Simulation summary

TiVO4 (I-4m2, no. 119), +2.4% biaxial strain in the (001) plane by PBE → density of states within about 0.2 eV of the Fermi level 0.574 states/eV per atom, spin polarisation near the Fermi level 94.64 %, largest spin moment on one atom 0.968 μB, energy relative to the unstrained cell 10.78 meV/atom, mean in-plane stress, positive in tension 6.593 GPa
AlAs (aluminium arsenide) (R-3m, no. 166), on the lattice of AlSb by PBE → density of states within about 0.2 eV of the Fermi level 0.591 states/eV per atom, mean Fermi velocity 10.09 10⁵ m/s, elastic constant C11 2.65 GPa, elastic constant C12 24.38 GPa, elastic constant C13 23.83 GPa, elastic constant C33 7.64 GPa
Sb4Bi3Br3 (C2/m, no. 12), on the lattice of Sb4Bi3Cl3 by AM05 → density of states within about 0.2 eV of the Fermi level 0.519 states/eV per atom
Ni3Al4 (C2/m, no. 12), -0.5% uniaxial strain along [001] by PBE → density of states within about 0.2 eV of the Fermi level 0.507 states/eV per atom, energy relative to the unstrained cell 0.047 meV/atom, uniaxial stress, positive in tension -0.214 GPa
Ni2InSb (Pmm2, no. 25), at 4 GPa by vdW-DF → density of states within about 0.2 eV of the Fermi level 0.446 states/eV per atom, mean Fermi velocity 4.829 10⁵ m/s
TaNbRu2 (I4/mmm) by PBE → density of states within about 0.2 eV of the Fermi level 1.093 states/eV per atom, mean Fermi velocity 4.076 10⁵ m/s
NbZrCN (R3m, no. 160), on the lattice of HfZrCN by rev-vdW-DF2 → density of states within about 0.2 eV of the Fermi level 0.356 states/eV per atom, mean Fermi velocity 6.247 10⁵ m/s
CrTiHfN3 (I4mm, no. 107), +4.5% shear strain between [110] and [001] by PBEsol → density of states within about 0.2 eV of the Fermi level 0.356 states/eV per atom, spin polarisation near the Fermi level -7.19 %, largest spin moment on one atom 2.131 μB, energy relative to the unstrained cell 7.338 meV/atom, shear stress 5.261 GPa
Hf5C2N3 (R-3m, no. 166), -1.2% biaxial strain in the (0001) plane by LAK → density of states within about 0.2 eV of the Fermi level 0.213 states/eV per atom
Co2MoVP4 (P-6m2, no. 187), +3% uniaxial strain along [0001] by PBEsol → density of states within about 0.2 eV of the Fermi level 0.438 states/eV per atom, energy relative to the unstrained cell 9.590 meV/atom, uniaxial stress, positive in tension 8.398 GPa
δ-TaN (Fm-3m) by revPBE (remark: doubtful) → density of states within about 0.2 eV of the Fermi level 0.382 states/eV per atom
HfNiSi2 (P4/mmm, no. 123) by PBEsol → density of states within about 0.2 eV of the Fermi level 0.453 states/eV per atom, mean Fermi velocity 5.199 10⁵ m/s
TiNiSi2 (P4/mmm, no. 123), +2% uniaxial strain along [001] by PBEsol → density of states within about 0.2 eV of the Fermi level 0.492 states/eV per atom, energy relative to the unstrained cell 3.302 meV/atom, uniaxial stress, positive in tension 4.226 GPa
NbVN2 (Pmm2) by LDA → density of states within about 0.2 eV of the Fermi level 0.143 states/eV per atom
4H-Ag (P63/mmc), started as P63/mmc by PBE → density of states within about 0.2 eV of the Fermi level 0.283 states/eV per atom
LiHf5 (P-62m, no. 189) by r2SCAN → density of states within about 0.2 eV of the Fermi level 1.068 states/eV per atom